Calculated properties

crystal  symmetry  system  theory  remark  result
Sb<sub>2</sub>AlP<sub>2</sub>As  P-3m1  -  PET-OMAD-S (machine-learned potential)  -  lowest optical phonon at the zone centre (negative if imaginary) -63.95 cm⁻¹
Nb<sub>2</sub>WMo<sub>4</sub>  R3m  -  PBEsol  -  lowest optical phonon at the zone centre (negative if imaginary) 153.9 cm⁻¹; resistivity from phonons at 300 K (in the basal plane) 5.461 μΩ cm; resistivity from phonons at 300 K (along c) 5.683 μΩ cm; electron-phonon coupling constant λ 0.265; electrons' mean free path at 300 K 16.18 nm
1T-PtS2  P-3m1  -  LDA  doubtful: it relaxed to a cell whose proportions differ from the given one's by over 8%  lowest optical phonon at the zone centre (negative if imaginary) 297.3 cm⁻¹
eta-AuSn<sub>4</sub>  Ccce  +1.6% uniaxial deformation along [001]  HSE06  -  lowest optical phonon at the zone centre (negative if imaginary) 31.60 cm⁻¹
Mn<sub>2</sub>AlPb  I4mm  constrained to the Mn<sub>2</sub>AlGe lattice  PET-OMat-S (machine-learned potential)  -  lowest optical phonon at the zone centre (negative if imaginary) 81.64 cm⁻¹
SnCd<sub>3</sub>SSe<sub>3</sub>  R3m  under an applied pressure of 1.5 GPa  PBEsol  -  lowest optical phonon at the zone centre (negative if imaginary) 53.16 cm⁻¹
Sc4HfRu  P4/mmm  -  PET-MAD-S 1.6 (machine-learned potential)  -  lowest optical phonon at the zone centre (negative if imaginary) 56.30 cm⁻¹
Sb<sub>3</sub>Se<sub>2</sub>  R-3m  under biaxial strain of -1.2% in the (0001) plane  r2SCAN  -  lowest optical phonon at the zone centre (negative if imaginary) 28.62 cm⁻¹
arsenopyrite-type FeAsTe  -  -1% uniaxial deformation along [010]  HISS  -  lowest optical phonon at the zone centre (negative if imaginary) 111.0 cm⁻¹
GdKO<sub>2</sub>  R-3m  -  PBEsol  -  lowest optical phonon at the zone centre (negative if imaginary) -96.35 cm⁻¹
Pt<sub>2</sub>Te  P6<sub>3</sub>/mmc  +3% uniaxial deformation along [1-100]  r2SCAN  -  lowest optical phonon at the zone centre (negative if imaginary) 47.98 cm⁻¹
Zr<sub>4</sub>InO<sub>2</sub>Se  P-6m2  -  SevenNet-0 (machine-learned potential)  -  lowest optical phonon at the zone centre (negative if imaginary) 67.01 cm⁻¹